{"formula": "C10H2Cl2O2S2", "sg": "P21/c", "xc": "r²SCAN+D3(BJ)", "lowest ω_opt(Γ) (< 0 if imaginary) [cm^-1]": 15.69}
{"formula": "NaAuSe2", "sg": "C2/m", "xc": "MACE-MPA-0 (machine-learned potential)", "lowest ω_opt(Γ) (< 0 if imaginary) [cm^-1]": 68.12}
{"formula": "MnFePdNi5", "sg": "Amm2", "xc": "DFT-PBEsol", "lowest ω_opt(Γ) (< 0 if imaginary) [cm^-1]": 140.8}
{"formula": "TiSn2NbTe8", "sg": "P3m1", "xc": "rVV10", "lowest ω_opt(Γ) (< 0 if imaginary) [cm^-1]": 12.72}